We ran PBE0-D3(BJ)//ωB97X-D3(BJ) on dissociative ionization of gaseous ZrCl(NH2)2 into Zr(NH2)2 + Cl⁺ + 2 e⁻ by electron impact (remark: not checked against measurements; a ground state's spin is unsure) and found that its thermochemical threshold energy at 0 K is 18.45 eV.

We ran r²SCAN ΔSCF on HSE06 geometries on an O atom (bonded to 2 Si at 1.64 to 1.65 Å with an angle of 149°; 1.7 Å from the defect's centre; at the Si/SiO2 interface at the channel's upper face) at a Si dangling bond (backed by two Si and one O) (charge 0; spin moment 1 μB; 0.6 Å into the Si from the Si/SiO2 interface at the channel's upper face) in a stack of HfO2/SiO2 on Si(001) (model 2) (remark: atoms' shifts narrowly missed their lab check; one small model of the interface; the mean of any spin-split line) and found that its core-level O 1s binding-energy shift (relative to the mean line inside the amorphous SiO2 on the channel's upper face without the defect) is -1.25 eV.

We ran CCSD(T)//ωB97X-D3(BJ) on the gas-phase DEA reaction CrOCl3 + e⁻ → CrCl3⁻ + O (remark: not checked against measurements; a large triples correction) and found that its thermochemical threshold energy at 0 K is 0.73 eV.

We ran GGA-PBEsol on an unsupported 0.41-nm-thick nanosheet with (111) faces, made of CoAl in Pm-3m (5 atomic planes thick, aluminum outermost on each side) and found that its relaxed interlayer spacing (layers 1 and 2 from the top) is 0.870 Å, its relaxed interlayer spacing (layers 2 and 3 from the top) is 0.750 Å and its relaxed interlayer spacing (layers 3 and 4 from the top) is 0.750 Å.

When an In atom (neighbours O at 2.05, 2.10, 2.17, 2.19 and 2.21 Å; nearest metal Ga at 2.97 Å; 2.49 Å from the defect) at an O vacancy (charge +1; the missing O was bonded to 3 In and 1 Zn; nearest metals In at 1.8 Å, Zn at 1.9 Å, In at 2.5 Å, In at 2.6 Å and Ga at 3.5 Å) in InGaZnO4 in the amorphous phase is calculated with HSE06 on r²SCAN geometries (remark: a learned potential made the glass; this form is never the stable one in HSE06), the net s spin on the atom (in its PAW sphere) is -0.001 electrons, the net p spin on the atom (in its PAW sphere) is 0.000 electrons and the net d spin on the atom (in its PAW sphere) is 0.001 electrons.

When a surface Al atom (bonded to 6 Ru and 4 Al, and to Cl of the adsorbate; level with the adsorbate-free surface's top heavy atom) beside reacted AlMe2Cl (split into C2H6Al (on Ru) and Cl (on Al and Ru)) on bare RuAl(110) (coverage 1.00 per nm²) is calculated with r²SCAN on r²SCAN+rVV10 geometries (remark: other products may be lower), the Bader charge of Al (ground state) is 1.93 e and the Bader charge of Al (with the core hole, counting its charge) is 0.47 e.

When the gas-phase ligand exchange Rh(hfac)(CO)2 + Al(CH3)3 → Rh(CH3)(CO)2 + Al(hfac)(CH3)2 (hfac: hexafluoroacetylacetonate) is calculated with PW6B95-D3(BJ)//ωB97X-D3(BJ) (remark: not checked against measurements; one step's saddle wasn't found in DFT), the transition-state enthalpy at 298 K (relative to the separated reactants, singlet path, step 1 of 2) is -14.2 kJ/mol.

We ran r²SCAN+rVV10 on the reaction TiBr4 → TiBr3* + Br* (opening one of the surface's Si-Si bonds) on Si(100)-(2×1) with two H per dimer, one on each dimer atom (lateral cell area: 1.18 nm²) and found that its length of the new Ti-Si bond in the product is 2.59 Å and its length of the new Br-Si bond in the product is 2.24 Å.

When a gain peak (mostly the O-H stretch of weakly hydrogen-bonded OH bonded to Si; the lower in wavenumber of 2 such) in the infrared difference spectrum (after less before, reacting groups only, field normal to the surface, 20 cm-1 line width) of the step O-H* + SiMe3Cl → O-SiMe2Cl* + CH4 on α-cristobalite SiO2(101) with a single-silanol density of 4.9 nm⁻² (lateral cell size 1.6 nm²) is calculated with r²SCAN+rVV10 (remark: not checked against measurements; the product may have lower forms), the infrared intensity gained (per cell, as that of one line of the same height) is 55 km/mol.

When a C atom (bonded to 3 H and Si; one of 4 alike) of intact adsorbed SiMe3(NHSiMe3) on clean (001) face of TiSi2 in the C54 structure (coverage 0.64 × 10¹⁴ cm⁻²) is calculated with PBEsol ΔSCF on r²SCAN+rVV10 geometries (remark: not checked against measurements; the thin slab distorts; the surface is metastable, as it has a lower form; a bond of the surface opens; the hole is probably overscreened in this small cell), the core-level C 1s binding-energy shift (relative to C bonded to 3 H and Si in gaseous SiMe3(NHSiMe3), after adding the adsorbate-free surface's work function) is -0.79 eV.

We ran r²SCAN + defect scattering theory on the N(i) defect in Au in Fm-3m and found that its residual resistivity in the dilute limit is 9.71 μΩ cm per at.%.

We ran r²SCAN+rVV10//rev-vdW-DF2 on the decomposition SiH2I2* → SiHI2* + H* over Si-terminated IrSi(011), indexed with b < a < c (remark: not checked against measurements) and found that its reaction energy (each species adsorbed separately) is -2.06 eV.

When a free-standing (001) film of 4 cation layers cut from polar orthorhombic (Pca21) Hf0.5Zr0.5O2 (polar axis c, Hf and Zr in alternate planes, with 2 × (O replaced by 2 F) on each face per 26 Å² cell, faces named by its polarization as cut) is calculated with LDA on r²SCAN+rVV10 geometries (remark: not checked against measurements; the film left that phase as it relaxed, and what it became depends on the search), the excess energy per surface area (mean of both faces, relative to the crystal and free HF and H2O at 0 K) is -1.549 J/m², the energy relative to the bulk monoclinic (P21/c) phase and free HF and H2O at 0 K is -595.3 meV per cation and the vacuum level at the polarization's positive face minus that at its negative face is 0.00 eV.

We ran transition-state theory on ωB97M-V//PBE0-D3(BJ) on the gas-phase reaction AlCl2(O2CH) → AlHCl2 + CO2 (remark: not checked against measurements) and found that its log10 of the high-pressure rate constant in s⁻¹ (200 °C) is -7.5, its log10 of the high-pressure rate constant in s⁻¹ (300 °C) is -3.8 and its log10 of the high-pressure rate constant in s⁻¹ (400 °C) is -1.2.

We ran ωB97X-D3(BJ) on gaseous AlCl2(SH) (name: dichloro(sulfanyl)aluminium) and found that its Hirshfeld charge on the Al atom is 0.50 e, its Hirshfeld charge on each Cl atom is -0.19 e and its Hirshfeld charge on the sulfanyl ligand is -0.12 e.

When Na2CdSn in P63/mmc (relaxed using the r2SCAN functional) is calculated with HSE (remark: its Fermi surface is small, so slight doping could change this greatly), the product ρλ of resistivity and mean free path (constant mean free path, along a) is 353 ×10⁻¹⁶ Ω m², the product ρλ of resistivity and mean free path (constant mean free path, along c) is 1410 ×10⁻¹⁶ Ω m² and the product ρλ of resistivity and mean free path (constant mean free path, from the conductivity's mean over directions) is 470 ×10⁻¹⁶ Ω m².